Computed values

In₁₀Al₂AsPSb₁₀ (P1) by DFT-LDA → formation energy referenced to the Cm phases of In₅AlPSb₅ and In₅AlAsSb₅ -0.205 meV per atom